Relaxed structures from a DFT study of a Ga vacancy near the interface of Al2O3 on Ga-terminated GaAs(001)

They can include metastable forms and reference structures, such as a clean host or a free molecule. Learned potentials proposed many of the starting structures, and made any amorphous part.

A periodic cell (Al112As96Ga111H4O190, charge -2, net moment 1 μB), relaxed in HSE06:
513
Lattice="11.3358 11.3358 0 -11.3358 11.3358 0 -0.0466 0.1965 31.2178" pbc="T T T"
Ga -2.659 8.683 0.135
O 1.753 4.107 0.218
Ga 8.666 8.696 0.157
Ga -8.755 8.82 0.225
Ga 2.599 8.804 0.168
Ga -11.198 11.247 0.316
Ga 0.151 11.224 0.279
Ga -3.186 14.098 0.251
Ga 8.176 14.084 0.254
O 1.716 15.418 0.258
Ga 5.808 16.836 0.324
Ga -5.55 16.87 0.286
Ga -6.064 11.805 0.488
Ga 5.266 11.799 0.478
Ga 2.865 2.916 0.96
Ga 2.851 14.232 0.972
As -1.507 4.296 1.37
As 1.272 7.157 1.448
As -1.53 15.635 1.38
As -4.261 7.264 1.485
As 7.065 7.27 1.486
As 1.257 18.492 1.472
As -1.435 10.044 1.721
As 4.099 10.041 1.683
As -7.235 10.057 1.706
As 9.895 10.052 1.743
As 4.373 4.455 1.936
As -9.993 12.679 1.908
As 1.329 12.654 1.901
As -4.373 12.807 1.877
As 6.964 12.799 1.867
As 4.365 15.771 1.946
Ga -2.867 5.737 2.907
Ga -2.881 17.076 2.911
Ga -0.118 2.967 2.983
Ga 2.691 5.845 3.017
Ga -0.033 8.526 3.035
Ga -5.725 8.603 2.993
Ga 5.606 8.605 2.994
Ga -0.126 14.296 2.971
Ga 2.688 17.177 3.023
Ga -0.04 19.865 3.054
Ga -2.883 11.375 3.173
Ga 8.445 11.379 3.188
Ga 2.782 11.334 3.277
Ga -8.549 11.353 3.292
Ga -5.641 14.31 3.318
Ga 5.697 14.297 3.322
As 1.327 4.352 4.44
As -1.48 7.119 4.436
As 1.321 15.677 4.433
As -1.492 18.455 4.44
As -1.493 1.561 4.501
As -7.176 7.224 4.451
As 4.157 7.225 4.454
As -4.334 9.957 4.518
As 6.994 9.957 4.525
As -1.495 12.892 4.495
As -4.201 4.43 4.56
As 1.323 9.914 4.574
As 4.199 12.833 4.598
As -7.133 12.851 4.608
As -4.205 15.769 4.564
As 1.323 21.259 4.578
Ga 2.731 2.949 5.932
Ga -0.068 5.745 5.903
Ga -5.752 5.8 5.885
Ga 5.583 5.801 5.888
Ga -2.893 8.53 5.898
Ga 8.437 8.529 5.903
Ga -0.083 11.427 5.899
Ga 11.256 11.431 5.906
Ga 2.727 14.271 5.918
Ga -0.076 17.073 5.894
Ga -2.866 2.947 5.972
Ga 2.781 8.569 5.976
Ga -5.71 11.41 5.972
Ga 5.618 11.406 5.978
Ga -2.869 14.279 5.966
Ga 2.784 19.908 5.971
As 1.336 1.497 7.347
As 4.184 4.364 7.318
As -4.332 7.168 7.35
As -1.49 9.991 7.309
As 9.846 9.989 7.306
As 1.329 12.83 7.341
As 4.177 15.692 7.302
As 1.34 18.482 7.338
As -1.456 4.346 7.376
As 1.344 7.151 7.355
As 6.998 7.168 7.355
As -7.149 10.006 7.374
As 4.183 10.002 7.38
As -4.301 12.855 7.36
As 7.034 12.854 7.357
As -1.462 15.678 7.372
Ga -2.884 11.41 8.746
Ga 8.453 11.407 8.742
Ga 5.584 14.276 8.748
Ga 2.756 17.073 8.749
Ga -0.071 2.904 8.783
Ga -2.913 5.745 8.773
Ga 2.779 5.758 8.768
Ga -5.736 8.59 8.784
Ga -0.07 8.597 8.764
Ga 5.6 8.59 8.793
Ga -8.571 11.424 8.785
Ga 2.75 11.417 8.78
Ga -0.082 14.233 8.78
Ga -5.748 14.272 8.76
Ga -2.92 17.074 8.772
Ga -0.064 19.928 8.753
As 1.364 4.326 10.15
As -1.503 7.18 10.172
As 4.165 7.191 10.205
As -4.304 10.023 10.165
As 1.341 9.999 10.218
As 7.04 10.017 10.164
As -1.492 12.808 10.202
As 9.848 12.804 10.19
As -7.149 12.85 10.188
As 4.175 12.852 10.161
As -4.333 15.666 10.209
As 1.331 15.662 10.159
As 7.007 15.662 10.198
As -1.502 18.515 10.161
As 4.16 18.493 10.166
As 1.353 21.328 10.205
Ga -0.045 5.756 11.546
Ga 2.752 2.93 11.596
Ga 5.594 5.788 11.619
Ga -2.927 8.594 11.6
Ga 8.438 8.599 11.599
Ga -5.703 11.436 11.596
Ga 5.626 11.443 11.559
Ga 11.285 11.426 11.636
Ga -2.941 14.195 11.626
Ga 2.72 14.237 11.571
Ga 8.408 14.199 11.614
Ga -0.092 17.083 11.567
Ga 5.578 17.103 11.598
Ga 2.759 19.879 11.634
Ga 2.752 8.588 11.68
Ga -0.079 11.409 11.656
As -1.436 4.293 12.919
As 4.121 15.662 12.95
As 1.368 1.521 13.041
As 4.131 4.382 12.986
As 1.319 7.107 13.047
As -4.382 7.225 13.013
As 6.993 7.245 13.024
As -7.074 9.96 12.97
As 4.247 10.061 12.99
As -1.509 15.656 12.971
As 1.306 18.443 13.035
As -1.457 21.308 13.035
As -1.5 9.961 13.05
As -4.347 12.817 13.112
As 6.979 12.808 13.075
As 1.333 12.863 13.052
Ga -2.892 5.726 14.215
Ga -8.466 11.391 14.332
Ga -2.958 17.062 14.341
Ga 2.832 11.448 14.421
Ga -5.845 14.325 14.424
Ga 5.446 14.251 14.41
Ga 2.744 17.015 14.445
Ga -0.01 3.017 14.467
Ga 2.809 5.777 14.533
Ga -0.122 8.493 14.485
Ga 5.56 8.635 14.518
Ga -2.923 11.314 14.513
Ga 8.453 11.358 14.455
Ga -0.111 14.302 14.456
Ga -0.057 19.89 14.493
Ga -5.777 8.599 14.581
As 6.957 15.742 15.57
As 1.503 9.88 15.699
As -1.554 6.938 15.808
As -9.763 9.915 15.751
As -7.171 12.811 15.823
As -1.504 12.827 15.832
As 9.888 12.844 15.788
As -4.533 15.894 15.765
As -1.535 18.378 15.848
As 3.892 7.513 15.867
As 4.014 18.503 15.861
As 1.422 4.3 16.007
As 7.112 9.997 16.013
As 4.054 12.951 15.992
As 1.323 15.64 15.962
As -4.249 9.915 16.093
Ga -11.1 11.508 16.941
Ga 8.205 14.209 16.899
Ga -3.203 14.253 16.92
Ga 0.221 11.473 17.009
Ga -5.72 5.8 17.055
Ga 5.454 6.246 17.213
Ga 5.804 11.725 17.176
Ga -5.543 11.676 17.257
Ga 0.124 17.297 17.348
Ga 0.154 5.962 17.372
Ga -3.118 7.977 17.363
Ga -8.762 13.847 17.418
Ga -3.088 19.489 17.374
Ga 2.327 14.052 17.629
Ga 2.671 19.837 17.632
O 0.655 7.636 17.804
O -4.384 13.077 17.907
O 6.966 13.091 17.897
O 0.927 18.979 17.903
O -4.685 7.129 17.959
H 4.993 16.064 18.034
O 6.652 7.501 18.065
O -9.985 12.514 18.124
O 1.229 12.597 18.197
H 4.926 5.427 18.425
O -0.157 21.755 18.417
O -2.648 3.668 18.466
O -0.272 10.458 18.465
O -2.682 14.996 18.504
O -7.773 14.705 18.623
O -7.045 8.318 18.651
O -6.586 11.146 18.708
O 4.812 11.116 18.67
Al -0.221 8.722 18.78
O -1.838 19.427 18.849
Al -0.143 20.056 18.821
O -1.967 8.066 18.874
O -0.121 16.398 18.947
O -0.059 5.009 18.964
O 2.8 15.195 19.031
O -9.064 9.896 19.215
O 4.298 8.163 19.296
O 2.148 10.105 19.433
Al -10.19 11.279 19.509
Al -3.823 13.707 19.527
Al 7.536 13.745 19.511
Al -5.506 7.579 19.564
Al 3.806 9.845 19.587
Al 1.007 11.37 19.637
Al -1.319 3.845 19.693
Al -1.347 15.164 19.72
Al 6.038 7.737 19.815
Al -7.389 9.628 19.814
Al 5.24 12.021 20.107
Al -6.939 14.919 20.102
O -5.005 15.078 20.106
O 6.386 15.085 20.1
Al 4.394 15.331 20.093
Al 1.35 16.059 20.139
Al -6.112 11.907 20.175
O 4.947 17.35 20.227
Al 1.285 4.779 20.295
O 1.948 6.538 20.287
O -4.404 11.992 20.314
O 6.942 12.059 20.328
O -2.231 13.581 20.325
O 9.138 13.611 20.299
O 1.875 17.881 20.312
O 0.345 3.156 20.399
O -3.974 6.882 20.406
O 0.302 14.491 20.375
O -3.775 18.212 20.377
O -5.262 9.257 20.458
Al 3.586 7.093 20.587
Al -2.445 7.696 20.59
O -0.056 8.56 20.579
O 4.368 13.481 20.642
Al -2.295 19.069 20.585
O -0.01 19.904 20.608
O 6.167 9.332 20.657
Al -4.106 5.18 20.824
O -0.463 11.28 20.844
O 10.92 11.286 20.776
Al -4.117 16.524 20.817
O -2.288 4.882 20.88
O 5.207 6.367 20.866
O -6.871 13.324 20.881
O -2.295 16.163 20.927
O 3.004 4.312 21.044
O -9.458 12.172 20.96
O 1.816 12.302 21.06
Al 3.476 17.937 21.058
O -7.506 8.348 21.177
O -2.587 9.356 21.16
O 8.805 9.382 21.177
O -7.111 10.847 21.232
O 4.251 10.941 21.162
Al -3.979 10.458 21.265
Al 7.392 10.521 21.307
O 3.136 15.963 21.299
Al 0.653 7.116 21.396
Al -1.632 12.445 21.425
Al 9.756 12.459 21.365
Al 0.586 18.37 21.459
Al -0.917 9.77 21.619
Al -0.863 21.149 21.621
Al 0.916 2.141 21.668
O 0.29 5.358 21.681
Al 0.872 13.602 21.748
O 0.335 16.584 21.703
O 3.535 8.402 21.75
Al 3.385 12.479 21.796
Al -7.977 12.373 21.888
O -1.491 7.146 22.089
O -1.375 18.442 22.061
Al -6.328 9.231 22.251
Al 4.98 9.42 22.314
O -2.805 11.566 22.285
O 8.591 11.609 22.269
Al -1.367 5.307 22.414
Al -1.328 16.571 22.429
O -4.57 5.189 22.543
O -4.553 16.506 22.539
O -0.558 1.829 22.631
O -0.601 13.199 22.666
O 2.156 2.643 22.81
Al 3.063 4.396 22.897
O 3.554 6.194 22.933
Al 5.421 6.342 22.926
O -4.891 10.285 22.854
O 6.479 10.453 22.921
O 2.129 14.16 22.868
O 3.536 17.845 22.945
O 1.084 7.712 22.992
O 6.083 8.001 23.014
O 1.07 19.006 23.05
O -5.304 7.844 23.056
Al 2.989 15.837 23.072
O -4.583 13.434 23.237
O -2.296 3.864 23.339
O 6.684 13.454 23.302
O -0.539 21.029 23.348
Al -5.934 6.166 23.358
O -0.569 9.703 23.352
O 3.976 12.217 23.447
O -2.276 15.209 23.386
Al 2.837 7.848 23.456
O -7.326 12.149 23.508
O -6.711 15.093 23.526
Al -4.055 15.123 23.506
Al 7.25 15.132 23.539
O -7.617 9.37 23.619
O 4.645 15.712 23.654
Al -0.622 7.638 23.825
O 3.826 9.484 23.809
Al -3.752 11.726 23.805
Al 7.67 11.724 23.795
Al 2.663 19.227 23.823
Al -0.661 18.953 23.864
Al -1.466 2.464 24.012
O -0.681 5.84 24.034
Al -4.215 8.875 24.095
Al 7.153 8.928 24.099
Al -6.125 13.321 24.083
Al -1.493 13.793 24.072
O -0.688 17.165 24.063
O -9.818 11.994 24.293
O 1.468 12.104 24.283
Al 5.33 12.95 24.296
O 2.118 4.376 24.489
Al 0.367 10.735 24.5
Al -8.219 10.868 24.506
Al 3.068 10.936 24.527
Al 0.414 21.989 24.513
Al 1.582 2.565 24.603
O -3.118 10.203 24.576
O 8.277 10.221 24.601
Al 1.541 13.946 24.646
O 2.043 15.803 24.61
O -2.559 7.821 24.706
O -2.522 19.169 24.682
O 5.316 6.197 24.783
O -2.592 12.752 24.887
O 8.777 12.762 24.87
O -0.14 3.088 24.954
O -0.172 14.435 25.014
O -6.024 6.286 25.112
O -9.549 9.678 25.059
O 1.738 9.855 25.122
O -4.545 15.485 25.136
O -4.945 11.881 25.233
O 6.439 11.852 25.248
O 6.839 15.565 25.18
O 2.388 7.219 25.314
Al -6.361 15.761 25.252
Al -0.432 4.807 25.388
Al 5.026 15.803 25.438
Al -0.472 16.15 25.44
Al -1.855 9.403 25.477
O 4.707 14.004 25.537
O 2.341 18.513 25.508
Al -1.832 20.718 25.524
O -0.281 8.192 25.554
O 6.124 8.938 25.606
O -5.229 8.96 25.635
O -6.596 13.966 25.646
O -0.29 19.52 25.599
O -0.777 10.822 25.822
O -0.712 22.116 25.849
Al 2.298 5.509 25.861
O -7.381 11.336 26.012
O 4.02 11.465 25.966
Al 5.777 7.249 26.123
Al 1.416 8.464 26.118
Al 2.249 16.799 26.061
O -1.905 5.12 26.342
Al -5.686 10.556 26.348
Al 1.355 19.794 26.261
O 2.051 2.274 26.379
Al -5.46 7.344 26.364
Al 5.652 10.509 26.357
Al -3.621 12.526 26.415
Al 7.796 12.5 26.439
O 2.047 13.67 26.409
O -1.965 16.453 26.36
O 3.812 4.94 26.538
Al -2.348 7.123 26.485
Al -2.427 18.429 26.499
Al -7.608 13.018 26.621
Al 3.725 13.116 26.634
Al -3.701 4.586 26.725
O 0.7 5.255 26.669
Al -3.777 15.891 26.67
O 3.766 16.203 26.681
O -4.057 17.807 26.673
O -3.964 6.513 26.832
O 0.619 16.588 26.773
O -2.43 8.924 27.095
O -3.414 14.137 27.075
O 7.934 14.126 27.066
O -2.47 20.239 27.103
O 4.629 7.225 27.478
O -6.706 7.232 27.609
Al -0.82 11.09 27.552
Al 10.546 11.086 27.573
O 6.678 11.497 27.632
O 2.105 8.979 27.714
O -4.682 11.518 27.65
Al 0.889 2.291 27.763
O 4.84 9.839 27.83
O -2.281 12.025 27.84
O 9.079 12.016 27.816
Al 0.862 13.629 27.783
O -5.249 15.865 27.823
O 6.072 15.877 27.806
O 2.103 20.34 27.787
O -6.46 9.823 27.869
O -0.633 3.166 27.982
O -1.362 6.919 27.978
O -10.632 11.886 28.044
O 0.692 11.887 28.003
O -0.656 14.494 28.011
O -1.458 18.238 28.008
Al -0.895 5.185 28.063
Al -0.963 16.502 28.123
Al 4.557 5.536 28.182
O -6.976 13.002 28.248
O 4.374 13.048 28.247
Al 3.769 8.518 28.328
Al 4.526 16.875 28.279
Al -2.295 2.671 28.436
Al -7.559 8.55 28.41
Al -2.317 13.988 28.446
O -0.319 9.712 28.513
O -0.325 21.024 28.515
Al -1.649 8.546 28.742
Al 4.862 11.328 28.736
O -2.68 4.523 28.756
Al -6.446 11.318 28.758
O -2.665 15.842 28.831
Al -1.686 19.879 28.76
Al -9.895 10.349 28.919
Al 1.439 10.334 28.855
O 1.872 2.811 29.128
O 3.135 5.299 29.101
O 1.855 14.156 29.142
O 3.039 11.286 29.245
Al -3.62 11.461 29.215
Al 7.704 11.46 29.215
O 3.073 16.675 29.162
Al -4.358 4.874 29.287
O -8.29 11.262 29.298
Al -4.353 16.214 29.296
O 0.155 5.354 29.541
Al -8.191 13.021 29.538
Al 3.138 13.037 29.532
O 0.115 16.7 29.582
O -5.622 6.044 29.74
O 5.747 6.096 29.705
O -2.902 9.836 29.713
O 8.428 9.846 29.721
Al 1.767 4.564 29.754
Al 1.717 15.901 29.798
O -3.036 13.189 29.906
O 8.315 13.191 29.884
O 3.536 8.437 30.014
O -7.804 8.446 30.087
O -5.303 11.445 30.108
O 6.016 11.454 30.082
H -0.569 0.957 30.41
H -0.557 12.283 30.385
O -1.534 7.712 30.452
O -1.546 19.065 30.475
O 1.209 10.135 30.66
O 1.182 21.477 30.705
O -4.456 15.571 30.928
O 6.922 15.567 30.921
Ga -0.442 6.25 31.098
O -7.407 13.288 31.071
O 3.921 13.283 31.067
Ga -0.474 17.597 31.132
